{"formula": "Mo3S4", "sg": "R-3, rhombohedral", "case": "B substitutional on S (4-fold site), 1-in-16 replacement", "xc": "DFT (PBEsol)", "substitution energy [eV]": 3.45}
{"formula": "Na2Ga2GeS6", "sg": "Fdd2, orthorhombic", "case": "Pb substitutional on Ge, 1-in-4 replacement", "xc": "HSE06 hybrid DFT", "substitution energy [eV]": 1.40}
{"formula": "EuIrAl4Si2", "sg": "P4/mmm, tetragonal", "case": "Ni substitutional on Ir, 1-in-4 replacement", "xc": "r2SCAN meta-GGA", "substitution energy [eV]": 1.39}
{"formula": "Hf2ZrTiS8", "sg": "P1, triclinic", "case": "As substitutional on S (site 8 of 8), 1-in-16 replacement", "xc": "rVV10", "remark": "doubtful: it relaxed to a cell whose proportions differ from the given one's by over 8%", "substitution energy [eV]": 2.70}